bare (100) face of TiN, reaction SiMe2(C2H4CF3)(NMe2) → C7H15F3NSi* + H* (by C-H scission, on the surface's metal atoms; SiMe2(C2H4CF3)(NMe2) = (dimethylamino)dimethyl(3,3,3-trifluoropropyl)silane), at a gas pressure of 10 Pa, in a 1.16 nm² simulation cell by transition-state theory on r2SCAN+rVV10 (remark: this method missed its lab check on sticking probabilities) => Arrhenius activation energy for reaction from the adsorbed state (250 °C) 1.35 eV, log10 of the first-order pre-exponential factor for reaction of the adsorbed species in s⁻¹ at 250 °C 12.2, log10 of the rate constant from the adsorbed state in s⁻¹ at 250 °C -0.8, log10 of the reverse rate constant in s⁻¹ at 250 °C 0.3, log10 of the reaction probability per impingement at T = 250 °C -8.4
amorphous HfO2 with 6.7 OH/nm², reaction C8H11O3Si* + H2O → C8H12O3Si + OH* at a full inhibitor layer of trimethoxy(phenyl)silane (bound by SiPh(OMe)3 + H* → SiC8H11O2* + CH4O; 2.5 per nm²), at a gas pressure of 10 Pa, in a 1.19 nm² simulation cell by transition-state theory on HSE06-D3(BJ)//r2SCAN+rVV10 (remark: r2SCAN+rVV10 missed its lab check on layers' densities and losses; a higher saddle may lie on the way; an unconfirmed saddle; one patch of a glass that a learned potential made; with estimated vibrations) => Arrhenius activation energy for reaction from the adsorbed state (250 °C) 1.12 eV, log10 of the rate constant from the adsorbed state in s⁻¹ at 250 °C 4.5, log10 of the reaction probability per impingement at T = 250 °C -8.9
(101)-oriented α-cristobalite SiO2 capped with 4.9 NH2 per nm² of surface, reaction N-H* + HfCp(NMe2)3 → N-Hf(C5H5)(NMe2)2* + HNMe2 (HfCp(NMe2)3 = (cyclopentadienyl)tris(dimethylamido)hafnium), at a gas pressure of 10 Pa, in a 1.63 nm² simulation cell by transition-state theory on rev-vdW-DF2//r2SCAN+rVV10 (remark: this method missed its lab check on sticking probabilities; the slab has a lower form; the surface is metastable, as it has a lower form) => Arrhenius activation energy for reaction from the adsorbed state (250 °C) 0.50 eV, log10 of the rate constant from the adsorbed state in s⁻¹ at 250 °C 5.9, log10 of the reverse rate constant in s⁻¹ at 250 °C 10.2, log10 of the reaction probability per impingement at T = 250 °C -6.6
pristine W(110), reaction Ru(EtCp)2 → C14H17Ru* + H* (by C-H scission; Ru(EtCp)2 = bis(ethylcyclopentadienyl)ruthenium) at a full inhibitor layer of butanethiol (bound by BuSH → C4H9S* + ½ H2; 6.1 per nm²), at a gas pressure of 10 Pa, in a 1.48 nm² simulation cell by transition-state theory on rev-vdW-DF2//r2SCAN+rVV10 (remark: not checked against measurements; from a constrained structure, not a true saddle; with estimated vibrations) => Arrhenius activation energy for reaction from the adsorbed state (250 °C) 5.87 eV, log10 of the rate constant from the adsorbed state in s⁻¹ at 250 °C -43.9, log10 of the reaction probability per impingement at T = 250 °C -59.4
(2×2) oxygen-covered Ru(0001) surface (¼ ML in threefold hcp sites), reaction Ru(tmm)(CO)3 → C7H5O3Ru* + H* (by C-H scission, on the surface's metal atoms; Ru(tmm)(CO)3 = tricarbonyl(trimethylenemethane)ruthenium) at a full inhibitor layer of aniline (bound by aniline → C6H6N* + ½ H2; 4.0 per nm²), at a gas pressure of 10 Pa, in a 1.76 nm² simulation cell by transition-state theory on rev-vdW-DF2//r2SCAN+rVV10 (remark: not checked against measurements; an unconfirmed saddle; includes a rearrangement of the surface; the inhibitors move aside, over an unknown barrier; with estimated vibrations) => Arrhenius activation energy for reaction from the adsorbed state (250 °C) 1.79 eV, log10 of the rate constant from the adsorbed state in s⁻¹ at 250 °C -6.3, log10 of the reverse rate constant in s⁻¹ at 250 °C 12.3, log10 of the reaction probability per impingement at T = 250 °C -21.5